Simulation summary

With r2SCAN, we obtain for the (11-20) surface of IrCu3Al6 (P3m1) (6.2 Å film) a surface formation energy of 1.45 J/m².